First-principles data

| Formula | Symmetry | Case | Theory | Result |
|---|---|---|---|---|
| Hf₃PtSe₈ | C2/m, no. 12 | V_Hf[0] center (site 1 of 2), cell size N_atoms = 36 | HSE06+D3(BJ) | computed energy of the lowest unoccupied state relative to the highest occupied state 0.624 eV |
| NaIO₃ | Pnma, no. 62 | V_Na[0] center, cell size N_atoms = 40 | r2SCAN0 | computed energy of the lowest unoccupied state relative to the highest occupied state 3.505 eV; net magnetic moment of the simulation cell (spin only) 1 μB; maximum site-projected spin moment 0.491 μB |
| cubic SnTe | - | vanadium incorporated on the Sn sublattice, sublattice concentration 1/16 | HSE06 | computed energy of the lowest unoccupied state relative to the highest occupied state 0.092 eV; net magnetic moment of the simulation cell (spin only) 3 μB; maximum site-projected spin moment 2.877 μB |
| GaAlNP | Cm, no. 8 | Te_P center (site 2 of 3), sublattice concentration 1/9 | SOGGA11 | computed energy of the lowest unoccupied state relative to the highest occupied state 0.000 eV |
| In₅AlP₅Sb | P3m1, no. 156 | - | HSE06 | computed energy of the lowest unoccupied state relative to the highest occupied state 0.142 eV; computed largest eigenvalue gap in the neighborhood of the Fermi level 0.252 eV |
| In2Ga2P3As | R3m | neutral P vacancy (site 3 of 6), 48-atom cell | HSE06 | computed energy of the lowest unoccupied state relative to the highest occupied state 0.000 eV |
| Li₂HfTeO₆ | R3, no. 146 | N_O center (4-fold site), sublattice concentration 1/24 | PBEsol | computed energy of the lowest unoccupied state relative to the highest occupied state 0.632 eV |
| rhombohedral As₂Te₃ | - | Nb_Te center (6-fold site), sublattice concentration 1/21 | HSE06+D3(BJ) | computed energy of the lowest unoccupied state relative to the highest occupied state 0.000 eV |
| zincblende BeSe | F4̄3m, no. 216 | Rh_Be center, sublattice concentration 1/27 | HSE06 | computed energy of the lowest unoccupied state relative to the highest occupied state 1.461 eV; net magnetic moment of the simulation cell (spin only) 3 μB; maximum site-projected spin moment 1.711 μB |
| BaI₂O₆ | C2/c, no. 15 | Cl_O center (site 3 of 3), sublattice concentration 1/24 | RS-DDH | computed energy of the lowest unoccupied state relative to the highest occupied state 2.759 eV; net magnetic moment of the simulation cell (spin only) 1 μB; maximum site-projected spin moment 0.153 μB |
| Cu₂SnCl₆ | - | Au_Cu center in a sheet, sublattice concentration 1/8 | HSE12s | computed energy of the lowest unoccupied state relative to the highest occupied state 2.965 eV |
| GaAl₂BP₄ | P3m1, no. 156 | Si_B center, sublattice concentration 1/4 | PBEsol | computed energy of the lowest unoccupied state relative to the highest occupied state 0.000 eV |